TiPtS4 (P2/m) was studied in r2SCAN+D3(BJ), where its hole eff. mass (directional harmonic avg.) equals 0.585 m_0.
Within r2SCAN-L, V6CrGe (Pm-3) (at 9 GPa) is found to have a calculated E_g of 0.0 eV.
TiV2Mo (Fm-3m) was studied in DFT (LDA) (remark: without LO-TO splitting), where its highest-frequency Γ mode without LO–TO splitting equals 262 cm^-1.
RuIrCo (P3m1) was studied in BEEF-vdW, where its volume equals 13 Å³/atom.
Na3TaSe4 (I-42m) was studied in AM05, where its calculated E_g equals 2.3 eV.
Zr2HfPdSi4 (Pm) (+2.4% uniaxial strain along [100]) was studied in revTPSS, where its density of states within about 0.2 eV of the Fermi energy equals 0.452 states/eV per atom.
Co2C (Pbcn) was studied in hybrid DFT (HSE06), where its density of states within about 0.4 eV of the Fermi energy equals 0.548 states/eV per atom.
Within DFT-PBEsol, WRu4Al3 (Cmmm) is found to have a volume of 14 Å³/atom.